First-principles data

Formula	System	Theory	Remark	Electron affinity [eV]
CaTlSCl	two-dimensional (2D) nanosheet	SCAN+rVV10	doubtful	4.10
BSe	sheet, two layers, turned 180°, Se over a hollow	HSE06+D3	-	2.73